{"formula": "platinum disulphide", "sg": "P-3m1", "xc": "r2SCAN+rVV10", "E_vac − E_CBM (monolayer) [eV]": 4.62, "layer thickness between outermost atomic planes [Å]": 2.49, "relaxation strain of the exfoliated layer [%]": -0.8, "centre-to-centre layer separation in the crystal [Å]": 5.13, "shortest interlayer contact distance d_min [Å]": 3.37}
{"formula": "zirconium(II) iodide", "sg": "P21/m", "xc": "r2SCAN+rVV10", "E_vac − E_CBM (monolayer) [eV]": 3.80, "layer thickness between outermost atomic planes [Å]": 4.40, "relaxation strain of the exfoliated layer [%]": 0.0, "centre-to-centre layer separation in the crystal [Å]": 7.50, "shortest interlayer contact distance d_min [Å]": 4.11}
{"formula": "In4Se3S", "sg": "Pmn21", "xc": "r2SCAN+rVV10", "E_vac − E_CBM (monolayer) [eV]": 3.84, "layer thickness between outermost atomic planes [Å]": 6.68, "centre-to-centre layer separation in the crystal [Å]": 9.81, "shortest interlayer contact distance d_min [Å]": 3.80}
{"formula": "RhIrCl6", "sg": "C2", "xc": "r2SCAN+rVV10", "E_vac − E_CBM (monolayer) [eV]": 4.76, "layer thickness between outermost atomic planes [Å]": 2.62, "relaxation strain of the exfoliated layer [%]": 0.0, "centre-to-centre layer separation in the crystal [Å]": 5.65, "shortest interlayer contact distance d_min [Å]": 3.56}